DFT results

[RPBE//rev-vdW-DF2] elementary step Al(CH3)2Cl* + * → Al(CH3)2* + Cl* on Rh(100) (remark: it probably has a faster way to split): E_TS − E_IS, with the adsorbed reactant as initial state = 0.22 eV, transition-state level on the energy profile, with the gas-phase reactant as zero = -0.59 eV
[rev-vdW-DF2] dissociation of adsorbed CH3CH2I into adsorbed CH3CHI and H on F-precovered Ru(0001) (11.8 F atoms per nm²), 1.02 nm² cell (remark: this method missed its lab check on clean surfaces' barriers; the barrier may be far too high, as the path may not begin at the reactant's lowest pose): E_TS − E_IS, with the adsorbed reactant as initial state = 1.80 eV, reverse reaction barrier with respect to separately adsorbed products = 0.34 eV, transition-state level on the energy profile, with the gas-phase reactant as zero = 0.43 eV
[RPBE//rev-vdW-DF2] reaction Al(N(CH3)2)(acac)* → Al(acac)* + N(CH3)2* on Al-terminated NiAl(100), acac: acetylacetonate: E_TS − E_IS, with the adsorbed reactant as initial state = 1.13 eV
[optB88-vdW//rev-vdW-DF2] reaction Mo((CH3)3CN)2(N(CH3)2)2* → Mo((CH3)3CN)2(N(CH3)2)* + N(CH3)2* on Mo(321) precovered with 5.4 CH3 per nm², 1.67 nm² cell (remark: the same calculation in rev-vdW-DF2 missed its lab check on clean surfaces' barriers; the layer rearranges into a higher form than its reference, and a lower one may exist; an adsorbed state may be short-lived; the barrier may be far too high, as the path may not begin at the reactant's lowest pose; the saddle has no imaginary mode on a rigid slab; the search may have missed a lower arrangement of the layer): E_TS − E_IS, with the adsorbed reactant as initial state = 0.81 eV
[rev-vdW-DF2] the reaction OH* → H* + O* on Ir(100) (remark: this method missed its lab check): E_TS − E_IS, with the adsorbed reactant as initial state = 0.84 eV